When BaIrPtO<sub>6</sub> (space group P312) (under biaxial strain of +1% in the (0001) plane) is calculated with MACE-MPA-0 (machine-learned potential), the strain energy is 1.749 meV per atom and the average of the two in-plane principal stresses (tension taken as positive) is 1.757 GPa.

We ran DFT-HSE06 on SrMgAg<sub>2</sub>In<sub>2</sub> (space group P-3m1) (under biaxial strain of +1% in the (0001) plane) (remark: doubtful) and found that its strain energy is 1.961 meV per atom.

When Ti<sub>3</sub>IrCo<sub>2</sub> (space group P-3m1) ([1-100] axis strained uniaxially by +3%) is calculated with MACE-MPA-0 (machine-learned potential), the strain energy is 4.360 meV per atom and the applied uniaxial stress (σ > 0 for tension) is 3.322 GPa.

When GaAl<sub>5</sub>As<sub>6</sub> (space group Pmm2) (under biaxial strain of -1.2% in the (001) plane) is calculated with DFT-PBEsol, the strain energy is 2.339 meV per atom and the average of the two in-plane principal stresses (tension taken as positive) is -1.358 GPa.

When ordered Cd<sub>0.5</sub>Zn<sub>0.5</sub>Te (space group R3m) (under biaxial strain of -2% in the (0001) plane) is calculated with PET-OMat-S (machine-learned potential), the strain energy is 6.304 meV per atom and the average of the two in-plane principal stresses (tension taken as positive) is -1.585 GPa.

We ran TPSS on ordered PbSe<sub>0.5</sub>S<sub>0.5</sub> (space group P4/mmm) (under biaxial strain of +1.5% in the (001) plane, other dimensions fixed) and found that its strain energy is 5.452 meV per atom and its average of the two in-plane principal stresses (tension taken as positive) is 1.995 GPa.

We ran PET-MAD-S 1.6 (machine-learned potential) on orthorhombic ZnGeN<sub>2</sub> (space group Pna2<sub>1</sub>) ([001] axis strained uniaxially by +1%) and found that its strain energy is 1.163 meV per atom and its applied uniaxial stress (σ > 0 for tension) is 3.353 GPa.

When NiPd<sub>7</sub>B<sub>4</sub> (space group Cm) ([001] axis strained uniaxially by -1.6%) is calculated with PET-MAD-S 1.6 (machine-learned potential), the strain energy is 1.893 meV per atom and the applied uniaxial stress (σ > 0 for tension) is -3.031 GPa.

When brookite TiO<sub>2</sub> (space group Pbca) (shear strain of +2.25% between the [001] and [010] directions) is calculated with DFT-PBEsol, the strain energy is 1.449 meV per atom and the tangential stress is 1.939 GPa.

When NbIr (space group P4/mmm) (-1.6% biaxial strain in the (100) plane) is calculated with PET-MAD-S 1.6 (machine-learned potential), the strain energy is 9.044 meV per atom and the average of the two in-plane principal stresses (tension taken as positive) is -5.716 GPa.

When Ba<sub>3</sub>Au<sub>2</sub>Zn<sub>2</sub>P<sub>4</sub> (space group P-3m1) (under biaxial strain of -1% in the (0001) plane) is calculated with DFT-r2SCAN (remark: doubtful), the strain energy is 2.126 meV per atom.

We ran MACE-MPA-0 (machine-learned potential) on Ge2Si11C (space group Imm2) (+2.4% biaxial strain in the (100) plane) and found that its strain energy is 11.67 meV per atom and its average of the two in-plane principal stresses (tension taken as positive) is 3.947 GPa.

We ran DFT-PBEsol on Zr4N2O5 (space group I4cm) (+2% biaxial strain in the (110) plane, other dimensions held) and found that its strain energy is 14.48 meV per atom and its average of the two in-plane principal stresses (tension taken as positive) is 9.390 GPa.

When MgCu2-type ErAl<sub>2</sub> (under biaxial strain of +2.4% in the (001) plane, other dimensions fixed) is calculated with SevenNet-0 (machine-learned potential), the strain energy is 12.73 meV per atom and the average of the two in-plane principal stresses (tension taken as positive) is 4.036 GPa.

When ZrTi<sub>2</sub>SnS<sub>8</sub> (space group C2/m) (shear strain of +4.5% between the [010] and [001] directions) is calculated with PET-MAD-S 1.6 (machine-learned potential), the strain energy is 2.694 meV per atom and the tangential stress is 0.905 GPa.

We ran SevenNet-l3i5 (machine-learned potential) on FeCoPt<sub>5</sub> (space group R3m) ([0001] axis strained uniaxially by +1%) and found that its strain energy is 0.795 meV per atom and its applied uniaxial stress (σ > 0 for tension) is 1.764 GPa.